Calculated properties

Within r²SCAN, MgAlH5(001) surface (C2221, no. 20) is found to have a surface formation energy of 0.53 J m-2.
m-ZrO2(11-1) surface was studied in r²SCAN, where its surface formation energy equals 1.16 J m-2. In the lab, ZrO2 (monoclinic, P21/c) shows a mean surface energy of 2.9 J/m² (surface enthalpy, hydrated surface, averaged over facets, calorimetry on nanoparticles).
The (3-2-12) surface of Ca3GeN3 (R-3) was studied in r²SCAN, where its surface formation energy equals 0.86 J m-2.
Within r²SCAN, SrAu2Cd5(112) surface (Immm, no. 71) is found to have a surface formation energy of 0.68 J m-2.
LaNi4Ga(11-22) surface (P-6m2, no. 187) (nonmagnetic calculation) was studied in r²SCAN, where its surface formation energy equals 1.64 J m-2.
MnIr4(101) surface (I4/m, no. 87) was studied in r²SCAN, where its surface formation energy equals 2.80 J m-2.
Within r²SCAN+rVV10, ordered InSb0.5As0.5(110) surface (P-4m2, no. 115) is found to have a surface formation energy of 0.71 J m-2.
Within PBEsol, β-Ti3Au(100) surface is found to have a surface formation energy of 2.28 J m-2.
Ni3Rh13(100) surface (Amm2, no. 38) was studied in r²SCAN, where its surface formation energy equals 2.57 J m-2.
The (111) surface of Tl4SI2 (Pbam) was studied in r²SCAN+rVV10, where its surface formation energy equals 0.24 J m-2.
Within r²SCAN, the (110) surface of Hf2Rh (Fd-3m) is found to have a surface formation energy of 2.03 J m-2.
AlB2-type MnB2(11-23) surface was studied in r²SCAN, where its surface formation energy equals 2.09 J m-2.
Within r²SCAN, FePt2Be(103) surface (P4/mmm, no. 123) is found to have a surface formation energy of 2.07 J m-2.
AsF5(20-21) surface (P63/mmc, no. 194) was studied in r²SCAN+rVV10, where its surface formation energy equals 0.11 J m-2.
Within r²SCAN, the (021) surface of NaPt3O6 (Cmmm) is found to have a surface formation energy of 1.20 J m-2.
Within r²SCAN, Al2GeTe(110) surface (I-42d, no. 122) is found to have a surface formation energy of 0.68 J m-2.
Within r²SCAN, YNi4As2(211) surface (P42/mnm, no. 136) (nonmagnetic calculation) is found to have a surface formation energy of 1.40 J m-2.
The (10-17) surface of K4ZnP2 (R-3m) was studied in r²SCAN, where its surface formation energy equals 0.29 J m-2.
La2InGe2(221) surface (P4/mbm, no. 127) was studied in r²SCAN, where its surface formation energy equals 0.89 J m-2.
Within r²SCAN+rVV10, monoclinic K2TeCl6(011) surface is found to have a surface formation energy of 0.16 J m-2.
Within r²SCAN, L10 CoPt(100) surface (P4/mmm, no. 123) is found to have a surface formation energy of 2.20 J m-2.
Within r²SCAN, B8O(11-1) surface (Cm, no. 8) (remark: may be polar) is found to have a surface formation energy of 2.70 J m-2.
Within r²SCAN+rVV10, Sn5Se6(40-1) surface (C2/m, no. 12) is found to have a surface formation energy of 0.27 J m-2.
Within r²SCAN, the (001) surface of Ti2ZnGe3 (Amm2) is found to have a surface formation energy of 1.12 J m-2.